Compound	Case	Functional	Result
Cs adatom on free-standing single-layer hexagonal BN with a four-atom vacancy (one N plus its three nearest neighbours) and 6 O-substituted rim atoms	where it lands	r2SCAN+rVV10	Bader effective charge of Cs, positive for electron loss 0.54 e; local magnetic moment on the Cs atom from Hirshfeld partitioning 0.45 μB; total magnetisation 1 μB; d_min(Cs–O) 3.15 Å; d_min(Cs–B) 3.51 Å
one cesium atom on an unsupported 1H-phase MoS2 monolayer with one sulfur vacancy on the upper side	where it lands from below	r2SCAN+rVV10	Bader effective charge of Cs, positive for electron loss 0.91 e; local magnetic moment on the Cs atom from Hirshfeld partitioning 0.00 μB; total magnetisation 1 μB; d_min(Cs–S) 3.38 Å